Computed values

| crystal | space group | system | method | remark | result |
|---|---|---|---|---|---|
| AlIrLu(10-10) slab | P-62m, No. 189 | 17.9 Å thick | PBEsol | - | surface formation energy 1.80 J/m² |
| Sn2CdPbS4 | Pm, No. 6 | - | HISS | - | CBM effective mass 0.23 m0 |
| AlAg2Ti | Fm-3m, No. 225 | - | EAM (force field) | - | average volume per atom 17.9 Å³/atom |
| Ba4Y4SbAs3 | Amm2 | - | vdW-DF-C09 | - | average DOS within approximately ±0.4 eV of the Fermi level 1.077 states/eV per atom |
| ordered In0.25Ga0.5Al0.25P | P1, No. 1 | neutral In_Al center, 48 atoms/cell | DD-r2SCANH | - | computed max. energy gap near EF 2.168 eV; computed energy gap between occupied and unoccupied states 2.168 eV |
| Na2FrSbS4 | I-42m, No. 121 | - | HSE06 | - | computed smallest direct gap 3.528 eV |
| Ni3RhSe8 | P-3m1, No. 164 | - | PBEsol | - | average DOS within approximately ±0.4 eV of the Fermi level 0.448 states/eV per atom |
| Ag6La5Sr | Cmmm, No. 65 | - | PBEsol | - | enthalpy of formation -0.22 eV atom⁻¹ |
| In2ScY2(101) slab | P4/mbm, No. 127 | 7.6 Å thick | MACE-MPA-0 (machine-learned potential) | - | surface formation energy 1.09 J/m² |
| ordered Sr0.5Ca0.5Te2 | P4/nbm, No. 125 | - | PBEsol | - | enthalpy of formation -1.10 eV atom⁻¹ |
| Al3CuNi2 | P21/m, No. 11 | neutral O_i center, 24-atom supercell, referenced to the pure elements | vdW-DF2 | doubtful: it includes the strain energy of another functional's geometry | formation energy -0.77 eV |
| Pd2MoSi3(110) slab | Pmc21, No. 26 | 9.6 Å thick | r²SCAN | - | average DOS within approximately ±0.2 eV of the Fermi level 0.379 states/eV per atom |
| Ta2AlC MAX phase | P63/mmc | (10-10) surface, 5.3 Å film | PBEsol | - | surface formation energy 2.99 J/m² |
| Sc12ZnIn3 | P4/mmm | - | PBEsol | - | average DOS within approximately ±0.4 eV of the Fermi level 1.407 states/eV per atom |
| V5Se4(110) slab | I4/m, No. 87 | 13.0 Å thick | HSE06 | - | computed bandgap energy 0.00 eV |
| Zn2Mg5O7 | Immm, No. 71 | - | HSE06 | - | computed max. energy gap near EF 4.852 eV; computed energy gap between occupied and unoccupied states 4.852 eV |